Computed values

compound	case	theory	remark	intrinsic activation energy (relative to the adsorbed reactant) [eV]	ETS relative to the separated reactants [eV]	ETS − E_products(ads) [eV]	highest overall barrier between any state and a later state, with the desorption step counted [eV]
alpha-cristobalite SiO2 (101) surface bearing 4.9 F per square nanometre	ligand transfer F* + CCl4 → Cl* + CFCl3, which hands Cl to a top Si atom (originally bonded to 3 O and 1 F), lateral cell area of 1.63 nm²	HSE06-D3(BJ)//r2SCAN+rVV10 with a CCSD(T) cluster correction	r2SCAN+rVV10 missed its lab check on barriers; the saddle may be that of another motion	2.80	2.44	2.36	2.80